Simulation summary

crystal; space group; system; method; remark; result
B1 thorium monoantimonide; -; (001) slab, 12.6 Å thin film; PBEsol; -; average DOS within approximately ±0.2 eV of the Fermi level 0.795 states/eV per atom
GaBAs2; R3m; neutral As-on-Ga antisite, 28-atom cell, from the pure elements; r2SCAN+D3(BJ); doubtful: it includes the strain energy of another functional's geometry; E_f 2.19 eV
Ti3ZrO8; C2/m; -; MACE-MPA-0 (machine-learned potential); -; volume per atom 11.3 Å³/atom
ZrHf4N5; I4/m; neutral V_{N} defect (next to 4 Hf and 2 Zr), 30-atom simulation cell, with respect to the elemental phases; PET-OMAD-S (machine-learned potential); -; E_f 3.23 eV
SnSiGe2; P3m1; Bi substituting for Sn (next to 4 Ge), 1 in 8; PET-OMat-S (machine-learned potential); -; substitution energy 0.69 eV
In2NAs; P3m1; Cd substituting for In (4-fold site), 5.56% Cd; PBE; -; "lattice constant a 3.899 Å; unit-cell parameter c 6.717 Å; average distance from the impurity site to its closest neighbour 2.194 Å; lattice volume change on a per-atom basis -0.733 %"
SnSi7; P-43m; neutral Si_{Sn} defect, supercell of 64 atoms; LDA; -; calculated occupied-unoccupied gap 0.186 eV
ZnSe; -; (110) film, about 12 Å thick, with S for the outermost Se; PBEsol; -; VBM depth below vacuum 5.71 eV